Calculated properties

## W<sub>2</sub>TiSnS<sub>8</sub> (C2/m)
PET-OMAD-S (machine-learned potential) results
remark: doubtful: the cell and its end members may not have kept one structure
energy of mixing ΔE<sub>mix</sub> (reference states: WSnS<sub>4</sub> and WTiS<sub>4</sub>, both in space group Imma): -0.466 meV per atom